Simulation summary

With Meep, on r2SCAN with the gap of HSE06, we obtain for gallium antimonate (Cmmm, No. 65) a wire-grid polarization extinction ratio (PER) at 193 nm of 8.9 dB and a WGP transmittance T at λ = 193 nm of 59 %.
Calculations on Ti₆AgCs₅Se₂₇ (P31c, No. 159) with HSE06, with r2SCAN's spin-orbit correction yield a computed photodiode band gap of 1.29 eV.
With Boltzmann equation in r2SCAN, we obtain for GaCu₂S₃ (Cc, No. 9) a mean relative phonon linewidth at room temperature (BTE, r2SCAN) of 2.11 %.
With HSE06+D3, we obtain for CdInAsS (R3m) a computed minimum direct band gap of 1.00 eV, a computed fundamental gap including spin–orbit effects of 0.88 eV, a volumetric mass density of 5.34 g/cm³ and a formation energy ΔE_cp relative to the most competing phases of 22 meV atom⁻¹.
Calculations on a (001)-oriented InMgSc₃ surface (Cmcm, No. 63) with r2SCAN meta-GGA yield a γ_surf of 1.2 J/m2.
With anisotropic Eliashberg theory in r2SCAN, we obtain for In₅AuBa₂ (Amm2, No. 38) a Tc within anisotropic Migdal-Eliashberg theory at the r2SCAN level of 0.5 K.
With DFT (PBEsol), we obtain for (CH₈N₅)(C₄N₅) (P2₁, No. 4) a volumetric mass density of 1.36 g/cm³ and a formation energy ΔE_cp relative to the most competing phases of 282 meV atom⁻¹.
Calculations on the (221) surface of HfAu (Pm-3m) with DFT (PBEsol) yield a vacuum work function of 4.0 eV.